Calculated properties

formula, case, functional, remark, result
fluorinated α-phase Al₂O₃(0001) with 15.3 F per square nanometre, "ligand transfer F* + SiCl4 → Cl* + SiFCl3, which hands Cl to a top Al atom (originally bonded to 3 O and 3 F; already with 2 Cl in place of as many F), 1.37 nm² cell", HSE06-D3(BJ)//r2SCAN+rVV10, not checked against measurements; a state may be metastable, "net reaction energy including product desorption, relative to the separated reactants, for the lowest-energy surface form found 0.76 eV"
HfF₄ (100) surface, "ligand transfer F* + Al(CH3)3 → CH3* + AlF(CH3)2, which hands CH3 to a top Hf atom (originally bonded to 6 F; already with 1 CH3 in place of as many F), 1.52 nm² cell", RPBE//r2SCAN+rVV10, not checked against measurements; the product has a lower form, "E_rxn, isolated reactants to isolated products 1.05 eV; energy change on desorption of the gaseous product 0.96 eV"
reaction Al(CH3CH(CH2)CH3)2(Me-amd)* → Al(CH3CH(CH2)CH3)(Me-amd)* + CH3CH(CH2)CH3* on Al-terminated Ni2Al3(10-11), "Me-amd: N,N'-dimethylacetamidinate", optB88-vdW//rev-vdW-DF2, this method puts whole depositions too far uphill, reaction energy with each species adsorbed separately -0.96 eV
elementary step H₂* + Cl* ⟶ HCl* + H* on Cl-precovered Rh(211) at 5.6 Cl per nm², 1.07 nm² cell, rev-vdW-DF2, not checked against measurements, reaction energy with each species adsorbed separately 0.04 eV
reaction TaCp(NH)(CO)* → TaCp(NH)* + CO* on N-terminated ε-TaN(10-11), -, optB88-vdW//rev-vdW-DF2, this method puts whole depositions too far uphill, reaction energy with each species adsorbed separately 0.48 eV
H-terminated Ge(110) (one H per surface Ge atom), "etch step (*Ge)(*GeH)2Ge• + BCl3(g) → (*Ge)(*GeH)2GeCl + BCl2(g) (the dangling bond taking Cl from BCl3), 1.36 nm² cell", HSE06-D3(BJ)//r2SCAN+rVV10, not checked against measurements; the product is barely a minimum, energy change on forming the adsorbed products from the separated reactants 0.92 eV; E_des of the gaseous product 0.33 eV
2×1-reconstructed Si(001) with rebonded SB steps and no spectator adsorbates, "reaction CH3* + H* → CH4(g) (recombinative desorption) at the two atoms of the upper terrace's last dimer (Si-CH3 and Si-H), 4.73 nm² cell", rev-vdW-DF2//r2SCAN+rVV10, "not checked against measurements; other bonds change too; the steps were kept buckled, though a level form with spins is lower in some methods", "overall reaction energy, products separated 1.54 eV"
the reaction SiFCH3* → SiCH3* + F* on Si-terminated ZrSi2(021) (axes c < a < b), -, optB88-vdW//rev-vdW-DF2, not checked against measurements, reaction energy with each species adsorbed separately -0.23 eV
"hydroxylated m-HfO₂(1̄11) (2.3 terminal OH nm⁻², 2.3 bridging OH nm⁻²)", "reaction O-H* + Cu(hfac)(vtms) → O-Cu(vtms)* + Hhfac (first ligand exchange; vtms = vinyltrimethylsilane), 1.31 nm² cell", RPBE//r2SCAN+rVV10, not checked against measurements, "energy of reaction between isolated reactants and isolated products 1.43 eV; ΔE_rxn from the separated reactants to the separated products, at the most favourable site found 0.66 eV; pre-desorption reaction energy, from separated reactants to adsorbed products 2.54 eV; ΔE_des of the gaseous product -1.11 eV"
reaction IrCp(CO)2* → Ir(CO)2* + (Cp)* on Ir(100), -, rev-vdW-DF2, "this method puts whole depositions too far uphill; an adsorbate's ring lies on the surface, and has nearly left its metal", reaction energy with each species adsorbed separately -0.64 eV
the reaction RuO(cymene)* → RuO* + cymene* on Ru(10-11), cymene: p-cymene, RPBE//rev-vdW-DF2, "this method puts whole depositions too far uphill; an adsorbate's ring lies on the surface, and has nearly left its metal", reaction energy with each species adsorbed separately -0.46 eV
"surface step Al(N(CH₃)₂)Br₂* → AlBr₂* + N(CH₃)₂* on ZrAl₃(110) (D023 structure, Al-terminated)", -, optB88-vdW//rev-vdW-DF2, this method puts whole depositions too far uphill, reaction energy with each species adsorbed separately 0.05 eV
decomposition of surface-bound C₂H₅ to surface-bound CH₃ and CH₂ on aluminum-terminated NiAl(100), -, RPBE//rev-vdW-DF2, not checked against measurements, reaction energy with each species adsorbed separately -0.54 eV
"Si0.5Ge0.5(100)-(2×1), with one Cl on each dimer atom", "etch step (*Si)GeCl3 + H(g) → *Si• + GeHCl3(g) (H• breaking the last Ge-Si back bond, from the Ge side; once the site has reacted with 2 Cl2), at a site where one Ge atom starts bonded to Cl at 2.17, Cl at 2.17, Cl at 2.17, Si at 2.52 Å, 1.22 nm² cell", r2SCAN+rVV10, not checked against measurements; includes the strain of a crowded layer; one random arrangement of the alloy; other bonds change too, "E_rxn, isolated reactants to isolated products -3.05 eV"
CH₂CCHNCH₂* → CH₂CCHNCH* + H* step on the (101) face of Al/Cu-terminated θ-CuAl₂, -, optB88-vdW//rev-vdW-DF2, not checked against measurements, reaction energy with each species adsorbed separately 0.57 eV
SiH₃SiH* → SiH₃* + SiH* on Co/Si-terminated CoSi₂(110), -, r2SCAN+rVV10//rev-vdW-DF2, not checked against measurements, reaction energy with each species adsorbed separately -0.38 eV